crystal	symmetry	functional	result
Li2FeO4	R-3	r2SCAN+U	formation energy -1.38 eV per atom
Au4Ti5N4	R-3m	r²SCAN	bulk modulus 201 GPa
ReCoSi	Imma	r²SCAN	formation energy -0.26 eV per atom
MnCoAs	P-62m	r2SCAN+rVV10	formation energy -0.30 eV per atom